DFT results

| Compound | Symmetry | Case | Method | Remark | Average electron effective mass [m_0] |
|---|---|---|---|---|---|
| monoclinic Ca4SnPbO8 | P2/m | -3% biaxial strain in the (100) plane | r²SCAN | - | 0.45 |
| orthorhombic yttrium oxide | Pbcn | - | r²SCAN | - | 1.16 |
| spinel hafnium(IV) nitride | - | - | GLLB-SC | - | 0.37 |
| cubic BaCaYBiO6 | F-43m | - | vdW-DF | doubtful | 0.48 |
| GeSi2O6 | C222 | - | AM05 | - | 0.54 |
| orthorhombic PbSrTi2O6 | Amm2 | on the lattice of BaSrTi2O6 | mBJ | - | 0.99 |
| hexagonal ordered W0.5Mo0.5SSe | P-6m2 | - | PBE+D3(BJ) | - | 0.50 |
| Ge2SSe3 | C2 | - | GGA-PBE | - | 1.00 |